Calculated properties

r²SCAN run on amorphous InGaZnO4, O atom (bonded to 1 Ga and 2 Zn; 2.55 Å from the defect) at interstitial H (charge -1; as H on metal; nearest metals In at 1.9 Å, Ga at 2.0 Å, Zn at 2.6 Å, Ga at 3.1 Å and Zn at 3.4 Å) (remark: such values missed their lab check; a learned potential made the glass; usually not the lowest form at this charge) finished: nuclear quadrupole coupling constant C_Q of ¹⁷O = 2.70 MHz, EFG asymmetry parameter η = 0.68
rev-vdW-DF2 run on α-cristobalite SiO2(101) with a single-silanol density of 4.9 nm⁻², band of the symmetric C-H stretch of CH3 bonded to Si (2 modes per cell) at the reacting site after the step O-H* + SiMe2(NMe2)2 → O-SiMe2(NMe2)* + HNMe2, A_cell = 1.6 nm² (remark: the product may have lower forms) finished: bond length averaged over the stretching bonds = 1.103 Å